DFT results

We ran r2SCAN meta-GGA on Mn2CoGe (space group F-43m) (-1% biaxial strain in the (001) plane) (remark: doubtful: the run may have ended in a false, metastable or unconverged electronic or spin state) and found that its lowest optical-branch frequency at the BZ center (negative for an imaginary mode) is 154.1 1/cm. When Sc4In3N7 (space group R3m) (-4.5% uniaxial strain along [0001], other dimensions held) is calculated with DFT (PBEsol), the lowest optical-branch frequency at the BZ center (negative for an imaginary mode) is 76.25 1/cm, the average ε_∞ is 9.655 and the n_avg (long-wavelength limit, mean over directions) is 3.107. When BaSnO3 (space group C2/m) (fixed PbSnO3 cell) is calculated with r²SCAN+rVV10, the lowest optical-branch frequency at the BZ center (negative for an imaginary mode) is 58.10 1/cm. We ran DFT (PBEsol) on InGa3SbAs3 (space group Amm2) (pressurized to 2 GPa) and found that its lowest optical-branch frequency at the BZ center (negative for an imaginary mode) is 41.23 1/cm. When YPd2Ga (space group Fm-3m) is calculated with PET-OMAD-S (machine-learned potential), the lowest optical-branch frequency at the BZ center (negative for an imaginary mode) is 77.16 1/cm. We ran DFT-LDA on CdAlSbS (space group R3m) and found that its lowest optical-branch frequency at the BZ center (negative for an imaginary mode) is 46.87 1/cm. We ran r2SCAN meta-GGA on Ag4SiGeO6 (space group Cm) and found that its lowest optical-branch frequency at the BZ center (negative for an imaginary mode) is -28.03 1/cm. We ran r2SCAN meta-GGA on ScRhPt2 (space group P4/mmm) and found that its lowest optical-branch frequency at the BZ center (negative for an imaginary mode) is 117.7 1/cm. When V2Al (space group Cmcm) is calculated with HSE06 hybrid DFT, the lowest optical-branch frequency at the BZ center (negative for an imaginary mode) is -127.1 1/cm. When In3NAs2 (space group P3m1) ((10-10) biaxial strain, ε = +1%) is calculated with PET-MAD-S 1.6 (machine-learned potential), the lowest optical-branch frequency at the BZ center (negative for an imaginary mode) is 37.45 1/cm. We ran optPBE-vdW on Pt2AuAl (space group P4/mmm) and found that its lowest optical-branch frequency at the BZ center (negative for an imaginary mode) is 80.65 1/cm. We ran PET-OMAD-S (machine-learned potential) on Cd2Mg4S5Se (space group R3m) and found that its lowest optical-branch frequency at the BZ center (negative for an imaginary mode) is 26.84 1/cm.